At the r2SCAN on HSE06 geometries level, the selenium–vacancy pair in diamond cubic silicon (Fd-3m, #227) (charge -1, spin 1/2, about Cs symmetry, nucleus: Si with 4 Si at 2.37 to 2.43 Å, 2.43 Å from the atom with the most spin, mean of 2 alike) (remark: sensitive to the k-mesh; rough, as it's sensitive to the k-mesh; the isotropic part lacks core polarization) shows an A_iso(²⁹Si) of -54.2 MHz and a ²⁹Si anisotropic hyperfine parameter b (with A∥ = a + 2b) of -5.81 MHz.